Simulation summary

bilayer of α-In2Se3-type In2S3 (fourfold side down) on α-In2Se3-type In2S3 (fourfold side up) midway between AcBbA BcCaB and AcBbA CaAbC stacking, at +2% biaxial strain, sites lettered from the bottom, anions in capitals by rev-vdW-DF2 (remark: not checked against measurements; a layer's own planes slip at some shifts, so it may keep its form only by symmetry) -> energy difference from the AcBbA BcCaB-stacked bilayer 23.34 meV per unit cell, interlayer distance between facing atomic planes 3.071 Å